[r²SCANh] rocksalt LiCl (Fm-3m, No. 225): lattice constant a = 5.108 Å; vs expt.: a = 5.14 Å (cubic, 298 K, asymmetric X-ray film method)